First-principles data

Ga3AlPAs3 in R3m, +2.4% biaxial strain in the (11-20) plane | GFN1-xTB (tight binding) | average volume per atom 23.8 Å^3/atom
monoclinic MgCd2ZnTe4 in Cm, No. 8 | BEEF-vdW | average volume per atom 34.9 Å^3/atom
trigonal AlB2P3 in P3m1, No. 156 | r²SCAN | lowest zone-center optical phonon frequency (negative if imaginary) 123.2 cm^-1
Nb4Rh4Ga2BiSb in I-4 | HSEsol | computed band gap 0.98 eV
monoclinic Ag4AuSn in C2, No. 5 | HSE | lowest zone-center optical phonon frequency (negative if imaginary) 56.74 cm^-1
trigonal MgCd5S2Te4 in P3m1, No. 156 | optB88-vdW (remark: doubtful: the cell isn't fully relaxed) | heat of formation -0.60 eV per atom
tetragonal CaRuO4 in I41/a, No. 88 | HSE | computed minimum direct band gap 2.210 eV | maximum spin magnetic moment on a single atom 0.949 μ_B
trigonal Ta2Nb2CN in P3m1, No. 156, (11-20) plane strained biaxially by -1% | r²SCAN+SOC | average volume per atom 13.5 Å^3/atom